First-principles data

formula; space group; case; functional; result
LaSc2Ga3; P4/mmm; -0.8% biaxial strain in the (001) plane; r2SCAN+D3(BJ)-ATM; mean atomic volume 20.6 A^3/atom
CaCo2Ge2; I4/mmm; on the lattice of BaCo2Ge2; WC; DOS near E_F (about ±0.2 eV) 0.410 states/eV per atom
Mo4GeC2Sb; P-6m2; -; OFR2; mean atomic volume 13.9 A^3/atom
ZrPd3; Pm-3m; on the lattice of TiPd3; SCAN; "DOS near E_F (about ±0.2 eV) 0.274 states/eV per atom; mean Fermi speed 3.250 10⁵ m/s"
ordered Ga0.125Al0.875N; Cmmm; -1% biaxial strain in the (001) plane; r2SCAN meta-GGA; "wavenumber of the lowest-lying optical phonon at the Brillouin zone centre (negative if imaginary) 198.8 cm-1; average κ_L at room temperature 40.80 W/m-K; average lattice thermal conductivity of the isotopically pure crystal at room temperature 41.04 W/m-K"
B12SiC; R3m; -; r2SCAN meta-GGA; mean atomic volume 8.0 A^3/atom
palmierite-type Ba3Nb2O8; R-3m; -1% biaxial strain in the (10-10) plane; SevenNet-0 (machine-learned potential); "energy difference ΔE with respect to the unstrained lattice 1.427 meV atom⁻¹; ⟨σ_∥⟩ (tension positive) -1.268 GPa"
SrMgPO4F; C2/c; -; DFT (PBEsol); Θ_D (elastic) 493.1 K
ordered MgS0.25Se0.25Te0.5; P3m1; -; DFT (PBEsol); bulk modulus B_0 42 GPa
WInO4; P21/c; -; HSE06 hybrid DFT; mean atomic volume 12.0 A^3/atom
KAlSbH; R3m; -; DFT (PBEsol); CBM effective mass 0.36 m0
HfSn3S4Se4; P3m1; -; rVV10; mean atomic volume 25.3 A^3/atom